SnIn2CdAs3P (Cm, no. 8) by r2SCAN → average nearest-neighbor distance around As (CN = 4) 2.640 Å, average nearest-neighbor distance around P (CN = 4) 2.564 Å
Cd2Si2Sb3As (C2, no. 5) by HSE06 → average nearest-neighbor distance around As (CN = 4) 2.530 Å, average nearest-neighbor distance around Sb (CN = 4) 2.697 Å
ordered GaSb0.25As0.75 (Cm, no. 8) by r2SCAN → average nearest-neighbor distance around As (CN = 4) 2.480 Å, average nearest-neighbor distance around Sb (CN = 4) 2.589 Å
Al8P5Bi2As (Pm) by HSE06 → average nearest-neighbor distance around As (CN = 4) 2.474 Å, average nearest-neighbor distance around Bi (CN = 4) 2.650 Å
Mo3WP6SbAs (Cm, no. 8) by r2SCAN → average nearest-neighbor distance around As (CN = 4) 2.507 Å, average nearest-neighbor distance around Sb (CN = 4) 2.632 Å
BiZn2Sr2AsF2 (Imma, no. 74) by HSE06 → average nearest-neighbor distance around As (CN = 4) 2.583 Å
Cu4La2AsP2 (C222_1, no. 20) by r2SCAN → average nearest-neighbor distance around As (CN = 4) 2.552 Å
Al2Ga3N3SbAs (Cm, no. 8) by r2SCAN → average nearest-neighbor distance around As (CN = 4) 2.379 Å, average nearest-neighbor distance around Sb (CN = 4) 2.572 Å
Ga3AlSbAs3 (Amm2) by r2SCAN → average nearest-neighbor distance around As (CN = 4) 2.486 Å
Ru2Ba2AsPF2 (Imma, no. 74) by r2SCAN → average nearest-neighbor distance around As (CN = 4) 2.447 Å
TiBaAs2O8 (P-3, no. 147) by r2SCAN (remark: doubtful: two programs disagree under PBEsol) → average nearest-neighbor distance around As (CN = 4) 1.694 Å
Ga6As5Sb (Cm) by HSE06 → average nearest-neighbor distance around As (CN = 4) 2.483 Å